First-principles data

NbMoSi4 [Cmme]; PET-OMAD-S (machine-learned potential); volume 13.8 Å³/atom
GaAl2As3 [P3m1], with the lattice vectors of GaAl2P3; PBE; static dielectric constant 11.5